{"formula": "ilmenite CdSnO3", "xc": "PBE", "volume [Å³/atom]": 13.6}
{"formula": "trigonal InGa2PAs2", "sg": "P3m1", "xc": "PBEsol", "lattice constant a [Å]": 4.045, "lattice constant c [Å]": 9.976, "density [g/cm³]": 5.110, "mean distance to the nearest neighbour [Å]": 2.438, "shortest distance between two atoms [Å]": 2.360}
{"formula": "marcasite-type CuSe2(010) surface", "case": "t_film = 6.1 Å", "xc": "PBE", "remark": "doubtful: it includes the strain energy of another functional's geometry", "surface energy [J/m2]": 0.04}
{"formula": "rhombohedral BaGeF6", "sg": "R-3m", "case": "Al_Ge, 1-in-4 doping, with +1.6% equibiaxial strain parallel to (0001)", "xc": "PBE+D3(BJ)", "net spin moment of the cell [μB]": 0.999, "largest spin moment on one atom [μB]": 0.142}
{"formula": "monoclinic MoRuGe2(100) surface", "sg": "P21", "case": "t_film = 14.7 Å", "xc": "PBE", "work function [eV]": 4.37}
{"formula": "berndtite (SnS2)", "sg": "P-3m1", "case": "two-dimensional crystal, 5-layer stack", "xc": "LDA", "ionization potential [eV]": 6.59, "experimental value": "SnS2 (P-3m1): ionisation energy 6.54 eV"}
{"formula": "W2MoS6", "case": "V_S[0] (next to 2 Mo and 1 W) in a sheet, 27-site supercell, all Δμ = 0 relative to the elemental phases", "xc": "r²SCAN", "formation energy [eV]": 3.07}
{"formula": "monoclinic Bi2InSbTe6", "sg": "Pm", "case": "two-dimensional crystal, 1L nanosheet", "xc": "LDA", "remark": "doubtful: it includes the strain energy of another functional's geometry", "formation energy [eV/atom]": -0.12}
{"formula": "2H-NbS2", "sg": "P63/mmc", "case": "sheet, 2 layers", "xc": "PBE+D3(BJ)", "density of states within about 0.2 eV of the Fermi level [states/eV per atom]": 0.850}
{"formula": "rhombohedral Y2CO", "sg": "R-3m", "xc": "r²SCAN", "density of states within about 0.4 eV of the Fermi level [states/eV per atom]": 0.080}
{"formula": "orthorhombic SrCl2(100) surface", "sg": "Pnnm", "case": "t_film = 9.9 Å", "xc": "PBEsol", "electron affinity [eV]": 2.42}
{"formula": "NbSeSBr2", "sg": "P-1", "xc": "HSE06@PBE", "computed band gap [eV]": 1.90}